First-principles data

Calculations on an In atom (bonded to 5 O; 3.59 Å from the defect) at interstitial H (charge -1; as H on metal; nearest metals Zn at 1.7 Å, Zn at 1.7 Å, Zn at 2.6 Å, Zn at 2.8 Å and Zn at 3.3 Å) in amorphous InGaZnO4 with r2SCAN (remark: not checked against measurements; a learned potential made the glass; usually not the lowest form at this charge; includes a lasting rearrangement of the glass; without the cell's charged background, about 0.2 eV higher per unit of positive charge; with the core hole its sign may differ) yield an initial-state In 1s binding-energy shift (relative to its element's mean in the defect-free film) of -0.01 eV and an initial-state In 1s binding-energy shift (relative to the same atom without the defect) of -0.04 eV. With harmonic transition-state theory on RPBE//rev-vdW-DF2, we obtain for the reaction CH3C(CH)(CH3)NH2* → CH3C(CH)CH3* + NH2* on Cu(111) a log10 of the forward rate constant in s⁻¹ (200 °C) of 2.4, a log10 of the forward rate constant in s⁻¹ (300 °C) of 4.4, a log10 of the forward rate constant in s⁻¹ (400 °C) of 5.8 and a log10 of the backward rate constant in s⁻¹ (300 °C, per site at unit coverages) of 3.1. Calculations on a Ga atom (neighbours O at 1.82, 1.86 and 1.99 Å; nearest metal Zn at 3.02 Å; 1.7 Å from the defect) with the most spin in its sphere at an O vacancy (charge +1; the missing O was bonded to 1 Ga and 2 Zn; nearest metals Ga at 1.7 Å, Zn at 2.0 Å, Zn at 2.3 Å, Ga at 3.2 Å and Ga at 3.5 Å) in a-GaZnO (Ga:Zn = 1:2) with HSE06 on r2SCAN geometries (remark: a learned potential made the glass; this form is never the stable one in HSE06) yield a net s spin on the atom (in its PAW sphere) of 0.098 electrons, a net p spin on the atom (in its PAW sphere) of 0.096 electrons and a net d spin on the atom (in its PAW sphere) of 0.008 electrons. Calculations on the reaction W(CH3C(CH2)(CH3)N)((CH3)3CN)(N(CH3)2)2* → W((CH3)3CN)(N(CH3)2)2* + CH3C(CH2)(CH3)N* on W(110) with optB88-vdW//rev-vdW-DF2 (remark: this method puts whole depositions too far uphill) yield a reaction energy (each species adsorbed separately) of -1.18 eV. With r2SCAN, we obtain for Si-doped β-Ga2O3 (C2/m, 4.17% of Ga sites substituted, 1.6×10²¹ cm⁻³) (periodic array of neutral dopants, site beside 4 O, at the undoped r2SCAN lattice, site symmetry m) (remark: not checked against measurements) a lattice strain along a if the cell were freed of 0.449 %, a lattice strain along b if the cell were freed of -0.078 %, a lattice strain normal to a and b if the cell were freed of -0.041 %, a linear lattice strain per dopant density of 0.69 Å³ and a calculated change in the band gap from the dopants' lattice strain alone of -0.026 eV. Calculations on HCl on clean Ta-terminated θ-TaN(0001) (coverage 1.12 per nm², intact) with r2SCAN+rVV10 (remark: the surface is metastable, as it has a lower form; at best metastable, as a reacted form is lower in r2SCAN+rVV10) yield a shortest bond from adsorbate Cl to surface Ta of 2.65 Å and a largest change in Cl-H bond length on adsorption of 0.021 Å. With transition-state theory with Eckart tunneling on r2SCAN-D4//ωB97X-D3(BJ), we obtain for the gas-phase oxidative addition W(CO)5 + CH4 → WH(CH3)(CO)5 (remark: the same calculation in ωB97M-V missed its lab check on rates; may be far slower at low pressure) a log10 of the rate constant in cm³ molecule⁻¹ s⁻¹ (100 °C, high-pressure limit) of -24.1, a log10 of the rate constant in cm³ molecule⁻¹ s⁻¹ (200 °C, high-pressure limit) of -21.5, a log10 of the rate constant in cm³ molecule⁻¹ s⁻¹ (300 °C, high-pressure limit) of -19.8 and a log10 of the rate constant in cm³ molecule⁻¹ s⁻¹ (400 °C, high-pressure limit) of -18.6. Calculations on a H_C center in zinc-blende CSi (neutral, 1 unpaired electron, H relaxed off the site) with r2SCAN yield an on-site force constant of H (softest direction) of 3.1 eV/Å², an on-site force constant of H (intermediate direction) of 4.0 eV/Å² and an on-site force constant of H (stiffest direction) of 6.1 eV/Å². With r2SCAN, we obtain for tetragonal (P42/nmc) Hf0.5Zr0.5O2 with Dy on 6.25% of the cation sites and compensating vacancies on 1.56% of the O sites (stress-free, one quasi-random Hf15Zr15Dy2O63 cell) (remark: the same calculation in r2SCAN+rVV10 missed its lab check) a mean static permittivity (at fixed strain) of 60.6, a lowest principal static permittivity (at fixed strain) of 20.6, a middle principal static permittivity (at fixed strain) of 68.6 and a highest principal static permittivity (at fixed strain) of 92.6. With B2GP-PLYP-D3(BJ)//ωB97X-D3(BJ), we obtain for gaseous GeCl(OMe) (name: chloro(methoxo)germanium) (remark: not checked against measurements) a vertical ionization energy of 10.28 eV, an adiabatic ionization energy of 9.63 eV, a vertical electron affinity of 0.38 eV, an adiabatic electron affinity of 0.75 eV and an anion vertical detachment energy of 1.17 eV. Calculations on gaseous TaOCl (name: chlorooxotantalum) with PBE0-D3(BJ)//ωB97X-D3(BJ) (remark: not checked against measurements) yield an anion vertical detachment energy of 1.83 eV. With ωB97X-D3(BJ), we obtain for the vapor-phase ligand-transfer reaction Ir(acac)(CO)2 + BH3 → IrH(CO)2 + BH2OC(CH3)(CHC(CH3)(O)) (acac: acetylacetonate) a Ir-O distance (reacting bond in the first reactant) of 2.04 Å, a Ir-O Mayer bond order (reacting bond in the first reactant) of 0.94, a Hirshfeld charge on the Ir in the first reactant of 0.09 e, a B-H distance (reacting bond in the second reactant) of 1.20 Å, a B-H Mayer bond order (reacting bond in the second reactant) of 0.98 and a Hirshfeld charge on the B in the second reactant of 0.18 e. Calculations on polar orthorhombic (Pca21) Hf0.5Zr0.5O2 with Sr on 6.25% of the cation sites and compensating vacancies on 3.12% of the O sites (stress-free, one quasi-random Hf15Zr15Sr2O62 cell, single domain, axis 1 the long one and 3 along the polarization as counted from fluorite) with HSE06 (remark: not checked against measurements) yield a piezoelectric constant d33 of -1.6 pm/V, a piezoelectric constant d31 of -2.7 pm/V, a piezoelectric constant d32 of -3.5 pm/V, a piezoelectric constant d15 of -6.7 pm/V, a piezoelectric constant d24 of 4.9 pm/V and a piezoelectric constant d33,f of a clamped film (along c) of -3.42 pm/V. Calculations on B_Si-C_i in Si (in its lowest form at each charge) with r2SCAN yield a relaxation volume (charge -1, Fermi level at the valence band top) of -4.1 Å³, a relaxation volume (charge -1, Fermi level at the conduction band bottom) of -1.3 Å³, a slope of the formation energy with tensile biaxial strain in the (001) plane (charge -1, Fermi level at the valence band top, minimum over orientations) of -60 meV/%, a slope of the formation energy with tensile biaxial strain in the (001) plane (charge -1, Fermi level at the valence band top, maximum over orientations) of 215 meV/%, a slope of the formation energy with tensile strain under uniaxial stress along [110] (charge -1, Fermi level at the valence band top, minimum over orientations) of -28 meV/% and a slope of the formation energy with tensile strain under uniaxial stress along [110] (charge -1, Fermi level at the valence band top, maximum over orientations) of 125 meV/%. Calculations on the gas-phase reaction NiBr2 + H2 → NiHBr + HBr with ωB97M-V//PBE0-D3(BJ) (remark: not checked against measurements; the program warned about an electronic state) yield a reaction enthalpy at 298 K of 143.9 kJ/mol, a Gibbs energy of reaction at 298 K and 1 bar of 131 kJ/mol, a Gibbs energy of reaction at 500 K and 1 bar of 121 kJ/mol and a Gibbs energy of reaction at 700 K and 1 bar of 112 kJ/mol. With RPBE, we obtain for the Al adatom on fcc Al(111) (ideal cut) (remark: the same calculation in r2SCAN missed its lab check) a migration barrier of 0.04 eV and an activation energy of diffusion, formation plus migration of 0.87 eV. Calculations on V_O with added N near the a-Al2O3/a-InGa3Zn2O8 interface (0.7 Å into the amorphous Al2O3 from interface 1) with TASK (remark: one site in one model; the glass itself may hold the carrier; includes a wider rearrangement of the stack; the same calculation in HSE06 missed its lab check) yield a transition level above valence band of amorphous InGa3Zn2O8 (+1/0) of 0.77 eV. With rev-vdW-DF2//r2SCAN+rVV10, we obtain for an inhibitor layer of butanethiol (bound by BuSH + OH* → C4H9S* + H2O) on disordered RuO2/Ru(0001) with 3.8 OH nm⁻², a stand-in for ruthenium's native oxide (1.57 nm² cell) (remark: r2SCAN+rVV10 missed its lab check on layers' densities and losses; its electronic state is in doubt; one patch of a glass that a learned potential made; sensitive to the site) a reaction energy per added molecule (from 0 to 0.6 per nm²) of -1.51 eV, a reaction energy per added molecule (from 0.6 to 1.3 per nm²) of -1.42 eV, a reaction energy per added molecule (from 1.3 to 1.9 per nm²) of -1.33 eV, a reaction energy per added molecule (from 1.9 to 2.5 per nm²) of -0.94 eV, a reaction energy per added molecule (from 2.5 to 3.2 per nm²) of -1.19 eV and a reaction energy per added molecule (from 3.2 to 3.8 per nm²) of -0.89 eV. Calculations on the gas-phase dissociative electron attachment e⁻ + VEtCl3 → VCl3 + C2H5⁻ with PBE0-D3(BJ)//ωB97X-D3(BJ) (remark: not checked against measurements) yield a thermochemical threshold energy at 0 K of 2.02 eV. With optB88-vdW//PBE0-D3(BJ), we obtain for the gas-phase reaction SiH3OH → SiH2O + H2 (remark: the same calculation in ωB97M-V missed its lab check on main-group barriers) an activation enthalpy at 298 K (one step) of 243.8 kJ/mol. With r2SCAN, we obtain for an O atom (bonded to 3 Ga; 3.24 Å from the defect) at interstitial H (charge +1; as a hydroxyl; nearest metals Ga at 2.4 Å, Ga at 2.6 Å, In at 2.7 Å, Ga at 2.9 Å and Ga at 3.6 Å) in amorphous In-Ga oxide (In:Ga = 1:5) (remark: such values missed their lab check; a learned potential made the glass) a quadrupole coupling C_Q of ¹⁷O of 4.47 MHz and a field-gradient asymmetry η of 0.73. With rev-vdW-DF2 on r2SCAN+rVV10 geometries, we obtain for one Co atom on free-standing graphene with a six-atom hole (one ring) whose 6 rim atoms each carry one H (remark: the same calculation in r2SCAN+rVV10 missed its lab check) a binding energy (at its deepest site, against the free atom, positive if bound) of 1.17 eV, an energy relative to the free atom (at the transition state for passing through) of -0.55 eV, an energy relative to an adatom on the pristine sheet (at its deepest site) of -0.39 eV and an energy relative to an adatom on the pristine sheet (at the transition state for passing through) of 0.23 eV. Calculations on the gas-phase oxidative addition Ir(EtCp) + CH3OH → IrH(CH3O)(EtCp) with ωB97M-V//ωB97X-D3(BJ) (remark: this method missed its lab check on transition metals' reaction enthalpies; strong spin-orbit coupling is left out) yield a reaction enthalpy at 298 K of -270.2 kJ/mol, a Gibbs energy of reaction at 100 °C and 1 bar of -199.9 kJ/mol, a Gibbs energy of reaction at 200 °C and 1 bar of -180.3 kJ/mol, a Gibbs energy of reaction at 300 °C and 1 bar of -160.7 kJ/mol and a Gibbs energy of reaction at 400 °C and 1 bar of -141.2 kJ/mol. With RPBE//rev-vdW-DF2, we obtain for Si2(a) → 2 Si(a), IrAl(110), Al/Ir termination (remark: the saddle is mainly another motion than the bond's breaking) an activation barrier from the adsorbed reactant of 0.09 eV. With B3LYP-D4/C-PCM, we obtain for the first intermediate in the aqueous cleavage of the Si-O bond of Si(OH)3-OGe(OH)3 (a cluster model of SiGe's oxide) by HF (3 further explicit waters, etchant at 1 mol/L, associative path; at this point: adduct) a Si-O distance (bond to the leaving group) of 1.775 Å, a Si-F distance (new bond) of 1.718 Å and an angle between the new bond and the bond to the leaving group of 179 degrees. With r2SCAN on r2SCAN+rVV10 geometries, we obtain for a Si atom (bonded to 3 C and Cl) of intact adsorbed SiMe3Cl on Mo(110)-(2×1) with 0.5 ML of O in threefold hollow sites (coverage 0.89 per nm²) (remark: at best metastable, as a reacted form is lower) a Bader charge of Si (ground state) of 2.78 e, a Bader charge of Si (with the core hole, counting its charge) of 1.77 e and an adsorbate's gain of Bader electrons with the core hole (which overstates the charge transfer) of 0.48. Calculations on the reaction Mg(acac)* + F* + Hacac(g) → Mg(acac)2* + HF(g) at a top Mg atom (originally bonded to 5 F) on MgF2(110) slab (1.58 nm² cell) with HSE06-D3(BJ)//r2SCAN+rVV10 (remark: not checked against measurements; a state may be metastable) yield a reaction energy of the ligand's uptake of 0.22 eV. Calculations on the gas-phase reaction AsH2(tBu) → AsH2 + tBu with CCSD(T)//PBE0-D3(BJ) yield a bond dissociation enthalpy at 298 K of 244.1 kJ/mol. Calculations on initially bare a-HfO2 after replacement of 5.0 O/nm² with F (2 F per O replaced) (1.20 nm² cell) with r2SCAN+rVV10 (remark: a rebuilt layer, which a real surface needn't reach; one patch of a glass that a learned potential made) yield a highest occupied level of the slab's upper half (relative to vacuum) of -7.78 eV and a lowest unoccupied level of the slab's upper half (relative to vacuum) of -3.36 eV. With ωB97M-V//ωB97X-D3(BJ), we obtain for gaseous MoF4(NH2) (name: amidotetrafluoromolybdenum) a Mo 4d share of the extra electron's orbital in the relaxed anion of 70 %, a F 2p share of the extra electron's orbital in the relaxed anion of 24 %, a share of the extra electron's orbital in the relaxed anion that lies outside the free atoms' occupied shells of 6 % and a root-mean-square radius of the extra electron's orbital in the relaxed anion of 1.3 Å. With ωB97X-D3(BJ), we obtain for gaseous MnCp2⁻ (singlet, anion of: bis(cyclopentadienyl)manganese) a Mn-C distance (center to ligand) of 2.070 Å and a Cp-Mn-Cp angle of 180 degrees. With PBE0-D3(BJ)//ωB97X-D3(BJ), we obtain for the gas-phase reaction Al(CH3)2Cl + HCl → Al(CH3)Cl2 + CH4 a reaction enthalpy at 298 K of -155.4 kJ/mol.